Relaxed structures from a DFT study of Ga on Si's site near the interface of amorphous SiO2 on amorphous InGaZnO4

They can include metastable forms and reference structures, such as a clean host or a free molecule. Learned potentials proposed many of the starting structures, and made any amorphous part.

A periodic cell (Ga41In40O300Si69Zn40, charge -1), relaxed in HSE06:
490
Lattice="11 11 0 -11 11 0 0 0 26.3236" pbc="T T T"
Si -1.644 10.038 0.06
Si 9.325 10.102 0.089
O -3.329 9.893 0.193
O 7.637 10.004 0.159
O -4.144 15.704 0.185
O -1.177 11.511 0.317
O 9.785 11.57 0.399
O 6.724 12.905 0.41
O 1.564 7.501 0.52
Zn -2.167 13.077 0.46
O 4.652 14.759 0.55
O 1.566 18.503 0.522
Zn -2.148 2.158 0.574
Zn 0.447 5.813 0.579
O -4.169 12.795 0.605
Zn 0.417 16.837 0.593
O 2.119 2.463 0.701
Ga -4.679 11.09 0.749
Ga 6.27 11.163 0.709
O 2.157 13.509 0.715
O -6.565 15.002 0.659
O -8.812 10.431 0.831
O 2.152 10.458 0.812
In -5.61 5.793 0.908
In 5.346 5.88 0.995
O -1.464 6.066 0.975
O -1.464 17.112 1.043
O -4.361 7.444 1.094
O 6.583 7.598 1.175
O -0.961 9.028 1.156
O -1.008 20.072 1.178
In -2.396 7.622 1.835
Ga 0.942 8.722 1.917
In -2.437 18.66 1.858
Ga 0.946 19.731 1.918
Zn 2.983 3.896 1.959
O -1.872 14.209 2.045
Zn 2.988 14.882 1.969
O -1.942 3.238 2.161
O 1.047 4.737 2.189
In -9.088 12.011 2.195
In 1.91 12.008 2.189
O 1.063 15.746 2.18
O -4.973 10.704 2.505
O 6.04 10.789 2.474
Zn -6.412 9.375 2.749
Zn 4.617 9.383 2.733
O 4.317 16.41 2.672
O 4.34 5.52 2.811
Ga -0.296 14.608 2.83
Ga -0.308 3.609 2.862
O -8.264 8.47 2.859
O 2.726 8.481 2.863
O -0.001 7.486 3.099
O -10.245 10.268 3.115
O 0.744 10.267 3.111
O 0.025 18.509 3.109
Zn -3.171 13.431 3.159
O 5.995 13.84 3.192
O -5.013 13.855 3.243
O 0.438 2.009 3.316
O 0.466 13.02 3.321
O 3.508 10.944 3.364
O -7.496 10.95 3.381
O -7.891 13.545 3.436
O 3.131 13.54 3.432
Zn 7.857 13.499 3.434
O -2.836 8.548 3.626
O 8.165 8.564 3.676
Zn 3.664 7.043 3.843
Zn 7.412 10.315 3.842
Ga -5.456 15.537 3.838
Ga 5.543 15.507 3.797
Zn 3.663 17.988 3.769
O -3.992 5.604 3.915
Zn 0.826 5.902 3.883
Zn -3.581 10.3 3.855
Zn 0.811 16.902 3.89
In -5.966 12.205 4.035
In 5.029 12.211 4.015
O -3.979 16.624 3.958
Ga -8.771 9.862 4.174
Ga 2.224 9.867 4.167
O -2.479 11.894 4.159
O 8.554 11.86 4.217
O -5.866 8.209 4.306
O 5.153 8.271 4.323
O -0.643 4.53 4.497
O -0.641 15.514 4.474
In -0.374 0.625 4.647
In -0.399 11.635 4.618
Zn -4.161 7.397 4.833
In -1.056 8.153 4.76
In -1.041 19.157 4.767
Zn 6.848 7.401 4.882
O 2.417 17.128 4.947
O 2.388 6.159 4.992
Ga -8.465 13.202 5.16
Ga 2.529 13.196 5.152
O -4.809 10.908 5.287
O 6.199 10.937 5.279
In -2.587 4.95 5.365
O -9.292 11.56 5.408
O 1.7 11.56 5.396
In -2.578 15.917 5.351
O -6.254 15.581 5.503
O 4.751 15.571 5.46
O 7.289 14.186 5.606
O -8.39 9.018 5.723
O 2.567 9.021 5.725
O -0.554 9.868 5.68
O -3.747 14.215 5.699
O -0.488 20.848 5.71
O -2.435 6.961 5.812
O -2.386 17.937 5.837
O -6.787 12.848 5.905
O 4.219 12.86 5.895
Zn -5.933 9.322 5.995
Zn 5.103 9.355 5.998
O 0.155 7.05 6.137
O 0.191 18.021 6.108
O -0.916 1.87 6.303
O 1.849 3.555 6.259
Zn -0.142 3.662 6.329
Ga 3.131 4.972 6.317
In -3.118 12.278 6.311
In 7.906 12.256 6.339
O -0.936 12.867 6.282
O 1.851 14.551 6.252
Zn -0.143 14.65 6.318
Ga 3.138 15.968 6.295
Ga 1.87 7.52 6.535
Ga 1.889 18.526 6.528
Ga 5.651 14.544 6.748
Ga -5.345 14.565 6.789
O -4.775 7.97 6.99
O 6.248 7.969 6.983
O -1.566 4.805 7.29
In -9.013 10.491 7.261
In 1.982 10.491 7.254
O -1.558 15.784 7.288
O 2.963 6.374 7.481
Ga -1.009 6.645 7.529
O 8.164 10.544 7.484
O -2.861 10.565 7.475
O 2.986 17.373 7.457
Ga -1.008 17.63 7.489
Zn -0.997 9.861 7.564
O -6.761 10.161 7.571
O 4.246 10.163 7.558
Ga -6.523 11.986 7.644
Ga 4.483 11.988 7.636
O -4.908 12.851 7.628
O 6.108 12.855 7.601
Zn -0.969 20.837 7.588
O -4.43 4.925 7.702
O -4.446 15.947 7.763
Ga -3.489 8.89 7.903
Ga 7.536 8.87 7.913
O -7.034 14.886 7.921
O 3.974 14.882 7.894
O 1.589 8.636 8.213
O -8.276 12.255 8.209
O 2.727 12.254 8.189
O 1.588 19.629 8.196
Zn -0.66 1.66 8.33
O -1.801 8.157 8.256
Zn -0.674 12.662 8.316
O -1.779 19.138 8.263
Zn -5.295 6.647 8.407
Zn 5.711 6.655 8.429
O 0.287 10.991 8.428
O 8.468 13.241 8.447
Ga 2.374 3.016 8.478
O -10.702 10.988 8.45
O -2.536 13.243 8.455
Ga 2.371 14.015 8.451
Ga -3.042 4.041 8.601
Ga -3.04 15.041 8.606
O 0.543 3.261 8.745
O 0.542 14.254 8.734
O 0.339 6.184 8.81
O 0.351 17.171 8.779
In 2.289 6.975 9.421
Ga -4.204 12.491 9.396
Ga 6.798 12.495 9.389
In 2.283 17.966 9.405
O -6.656 7.644 9.511
O 4.352 7.649 9.517
O -4.165 9.133 9.614
O 6.841 9.127 9.615
Ga -0.225 15.687 9.648
Ga -0.224 4.686 9.666
In -6.263 9.627 9.714
In 4.741 9.631 9.703
O -5.987 11.713 9.703
O 5.02 11.721 9.672
Zn -6.181 15.09 9.828
Zn 4.812 15.084 9.812
O -2.057 4.883 9.937
O -4.389 14.307 9.949
O 6.608 14.311 9.932
O -2.054 15.889 9.939
Zn 0.906 9.635 9.972
Zn 0.913 20.64 9.987
O 3.103 14.016 10.245
O -7.894 14.021 10.269
O -4.694 6.154 10.44
O -4.693 17.161 10.47
O 3.498 5.566 10.585
O 3.498 16.555 10.567
O 2.853 10.122 10.744
O -8.155 10.12 10.758
O -3.343 11.729 10.833
O 7.655 11.73 10.825
In -2.661 9.71 10.896
In 8.338 9.708 10.904
O -0.697 10.344 10.855
O 10.302 10.343 10.866
In -7.839 12.118 11.007
In 3.152 12.119 10.994
O 1.387 7.997 11.11
O 1.386 18.988 11.099
Ga -3.064 5.835 11.225
Ga -3.058 16.834 11.235
O 0.535 4.963 11.331
Ga -6.218 6.734 11.315
Ga 4.785 6.738 11.338
O 0.532 15.965 11.317
O -1.226 2.492 11.452
Zn 2.373 4.288 11.539
O -1.227 13.494 11.451
Zn 2.365 15.281 11.518
O -2.004 7.255 11.684
O -2.004 18.26 11.689
In -3.255 13.656 11.804
In 7.745 13.653 11.802
Ga -0.404 0.885 11.866
Ga -0.408 11.886 11.856
O 1.292 1.574 12.005
O 1.29 12.574 11.994
O -6.251 8.48 12.068
O 4.745 8.486 12.082
In 0.135 6.897 12.356
O -5.265 13.497 12.369
O 5.736 13.49 12.359
In 0.132 17.898 12.35
Zn -0.427 3.826 12.624
O -3.392 4.622 12.575
Zn -0.423 14.827 12.617
O -3.383 15.623 12.587
In -8.302 8.908 12.726
In 2.697 8.913 12.73
O -3.422 9.483 12.811
O 7.574 9.484 12.816
O 4.58 5.704 13.086
O -7.376 12.132 13.077
O 3.623 12.126 13.062
O 4.577 16.699 13.068
O 2.202 6.853 13.39
O -1.059 11.031 13.425
O 9.941 11.031 13.433
O 2.203 17.848 13.385
O 2.471 4.168 13.472
Zn -2.48 7.901 13.527
Ga -5.238 9.19 13.525
Ga 5.757 9.192 13.539
Si 5.129 12.532 13.545
O 2.468 15.16 13.45
Zn -2.482 18.902 13.534
Si -5.866 12.533 13.552
O -0.747 5.483 13.659
O -0.588 8.374 13.71
O -5.059 11.125 13.675
O 5.938 11.126 13.681
O -0.739 16.483 13.656
O -0.588 19.372 13.713
O -9.621 10.113 13.77
O 1.38 10.121 13.77
Zn -3.079 11.198 13.758
Zn 7.918 11.195 13.764
Si 3.132 5.622 13.904
In -5.024 15.215 13.895
In 5.969 15.216 13.884
Si 3.13 16.61 13.888
In 1.925 2.057 14.003
In 1.925 13.05 13.995
O -2.753 13.09 14.014
O 8.242 13.089 14.013
O -0.126 2.677 14.157
Si -0.153 9.864 14.159
O -0.12 13.678 14.153
Si -0.152 20.861 14.162
O -4.321 7.762 14.4
O 6.679 7.773 14.419
O -6.903 9.216 14.515
O 4.093 9.21 14.532
O -5.861 13.533 14.79
O 5.125 13.539 14.778
Si -1.518 2.535 14.981
Si -1.512 13.537 14.979
Si -1.228 5.438 15.198
Si -1.222 16.443 15.195
O -2.328 6.629 15.42
O -2.327 17.63 15.414
O -1.894 4.011 15.545
O -4.629 5.302 15.51
O 3.43 5.655 15.491
O -1.883 15.014 15.544
O -4.629 16.307 15.519
O 3.433 16.62 15.475
Si -3.975 6.724 15.613
Si -3.971 17.727 15.625
O -0.627 10.012 15.718
O -0.626 21.01 15.722
O -8.888 12.99 15.974
O 2.134 12.978 15.964
O 0.05 5.674 16.138
Si -6.926 9.681 16.079
Si 4.075 9.675 16.096
O 0.053 16.692 16.136
O -1.266 1.533 16.218
O -1.257 12.535 16.215
O -5.602 10.579 16.294
O 5.393 10.586 16.297
O -8.233 10.505 16.515
O 2.762 10.49 16.535
O -3.09 10.772 16.479
O 7.908 10.763 16.485
Si -1.484 11.001 16.661
Si 9.515 10.997 16.663
Si 3.609 5.118 17.012
O -4.333 7.39 17.035
O -6.609 14.731 17.039
Si 3.604 16.101 17.003
O 6.685 7.387 17.055
O -6.768 8.436 17.079
O 4.255 8.44 17.104
Si -8.514 11.988 17.144
Si 2.485 11.981 17.145
O 4.403 14.724 17.068
Si -4.477 11.18 17.257
Si 6.522 11.177 17.261
O -4.683 12.775 17.408
O 6.321 12.774 17.413
O 2.113 4.965 17.632
Si 0.594 5.51 17.634
O 2.107 15.944 17.618
Si 0.597 16.515 17.63
Si -5.727 7.482 17.855
Si 5.294 7.482 17.88
Si -6.034 13.532 17.928
Si 4.968 13.515 17.945
O 4.468 17.095 17.948
O 4.487 6.096 17.965
O -7.204 12.419 18.008
O 3.797 12.406 18.015
O -1.061 10.759 18.189
O 9.937 10.755 18.192
O -9.711 11.9 18.224
O 1.28 11.921 18.217
O 0.564 6.997 18.276
O 0.594 18.002 18.278
O -0.381 4.536 18.487
O -0.391 15.554 18.48
O -4.512 10.516 18.731
O 6.478 10.524 18.738
Si -0.067 11.715 19.048
Si -0.059 0.695 19.053
O -0.885 2.063 19.287
O -5.258 8.054 19.3
O 5.766 8.063 19.324
O -0.906 13.077 19.265
O -5.648 14.136 19.381
O 5.354 14.082 19.419
O 2.601 8.09 19.6
O 2.622 19.118 19.601
Si 1.147 7.386 19.715
Si -0.656 14.587 19.746
Si 1.184 18.382 19.717
Si -0.625 3.572 19.759
Si -5.099 9.567 19.89
Si 5.882 9.586 19.902
O -6.613 9.946 20.343
O 4.354 9.934 20.325
O 3.141 4.077 20.437
O 0.166 8.424 20.467
O -10.715 11.02 20.468
O 0.286 11.052 20.468
O 3.117 14.966 20.451
O 0.194 19.387 20.501
O 1.306 6.042 20.58
O 1.386 17.024 20.551
O 0.685 3.522 20.688
O -1.867 4.098 20.676
O 0.651 14.524 20.68
Si 4.7 14.832 20.671
Si -6.279 14.864 20.659
O -1.887 15.125 20.658
O 5.311 5.361 20.887
Si -7.646 8.828 20.866
Si 3.336 8.805 20.859
O 5.239 16.349 20.86
Si 1.786 4.601 21.104
Si 1.779 15.567 21.092
O -4.208 9.666 21.218
O 6.739 9.765 21.247
Si 0.62 9.733 21.318
Si 0.629 20.714 21.335
O 4.04 7.636 21.742
O -6.944 7.653 21.747
O -8.797 9.589 21.703
O 2.189 9.58 21.691
O -6.032 13.973 21.966
O 4.976 13.999 22.023
Si -5.992 6.392 22.07
Si 5.022 6.397 22.091
Si -2.204 14.969 22.242
Si -2.165 3.956 22.258
O -4.522 6.923 22.419
O -3.453 13.992 22.448
O 6.455 6.998 22.477
O 7.551 14.027 22.513
O 1.922 4.747 22.697
O -0.155 9.793 22.71
Si -4.214 10.324 22.719
O -4.897 11.773 22.669
O 1.915 15.726 22.685
O -0.152 20.79 22.722
O -2.091 8.01 22.799
Si 6.778 10.362 22.769
O 6.102 11.828 22.849
O -2.096 19.03 22.845
Si -4.881 13.366 22.932
O -0.836 3.416 22.991
O -2.449 5.398 22.985
Si 6.127 13.421 22.987
O -0.851 14.477 22.981
O -2.515 16.41 22.953
O -2.642 10.572 23.075
O 8.36 10.597 23.073
Si -3.136 6.861 23.197
Si -3.146 17.875 23.234
O 4.372 5.549 23.334
O 4.361 16.561 23.328
Si -1.553 9.434 23.384
Si 9.447 9.459 23.407
O -4.878 9.352 23.806
O 6.11 9.389 23.84
Si 2.929 5.049 23.91
Si 2.909 16.068 23.893
O -5.207 13.706 24.44
O 5.797 13.872 24.51
Si -0.431 3.441 24.563
Si -0.475 14.509 24.558
O 2.384 6.339 24.748
O 2.349 17.354 24.718
O 0.725 2.344 24.796
O 2.956 3.663 24.761
O -3.402 6.906 24.803
O 0.696 13.426 24.826
O 2.954 14.709 24.786
O -3.391 17.937 24.843
O -1.3 9.335 24.965
O -1.295 20.427 24.99
O -8.161 9.084 25.067
O 2.8 9.11 25.056
O -8.019 11.902 25.105
O 2.925 11.94 25.083
O -0.105 4.927 25.168
O -0.162 15.984 25.19
O -1.87 3.183 25.306
O -1.914 14.218 25.277
Si 2.232 2.344 25.413
Si 2.208 13.389 25.418
In -2.292 5.267 25.635
In -4.811 8.442 25.599
In 6.185 8.456 25.616
Si 2.755 7.602 25.7
Si 2.753 18.58 25.701
In -2.36 16.262 25.753
Si -7.811 10.47 25.883
Si 3.147 10.504 25.861
Si 5.956 14.214 26.081
O -6.695 7.266 26.163
O 4.305 7.358 26.18
Ga -5.139 14.197 26.156
O -4.123 4.555 26.3
O -6.201 10.285 26.317
O 4.753 10.366 26.3
